Computed values

Crystal & Symmetry & Case & Method & Result \\
\hline
FeNaO$_{2}$ & C2/m & calcium substitutional on sodium ($\mathrm{Ca_{Na}}$), 1/8 substitution & PBE & a-axis length 5.390 Å; b-axis length 3.035 Å; lattice parameter c 5.657 Å; average distance from the impurity site to the 6 nearest atoms 2.336 Å; ΔV/V (per-atom volumes) 0.915 % \\
CdMgTe$_{2}$ & P3m1 & chlorine substitutional on tellurium ($\mathrm{Cl_{Te}}$) (next to 3 Cd and 1 Mg), 1/18 substitution & PBE & a-axis length 4.649 Å; lattice parameter c 7.572 Å; average distance from the impurity site to the 4 nearest atoms 2.870 Å; ΔV/V (per-atom volumes) 0.189 % \\